DFT results

atomic B on the Si-terminated NbSi2(10-12) surface, 1.0 B atoms/nm², most stable site by rev-vdW-DF2 => vertical offset of B above the highest atoms of the clean substrate -0.29 Å, nearest B–Si separation 1.99 Å, nearest B–Nb separation 2.43 Å, Bader charge on B -1.61 e